{"formula": "theta-aluminium oxide", "case": "complex formed by Ga replacing Al and F replacing O (Ga_Al–F_O), charge 0, spin 1/2, on the Al site with 4 O at a mean 1.77 Å and the O site with 3 Al at a mean 1.83 Å, about Cs symmetry, nucleus: O with 3 Al at 1.73 to 1.88 Å, 4.11 Å from the atom with the most spin", "xc": "HSE06", "remark": "this charge is never the stable one", "site-projected net spin of p character (PAW sphere) [electrons]": 0.003}
{"formula": "rhombohedral ZnInGaO4 (IGZO)", "sg": "R3m, No. 160", "case": "Sr replacing In (Sr_In), ordered cell, defect charge -1", "xc": "PBEsol", "remark": "its small supercell probably lowers the symmetry", "on-site IFC of Sr (softest axis) [eV/Å²]": 5.7, "on-site force constant of Sr along the intermediate principal axis [eV/Å²]": 13.4, "Sr self-force constant along the stiffest principal axis [eV/Å²]": 13.4}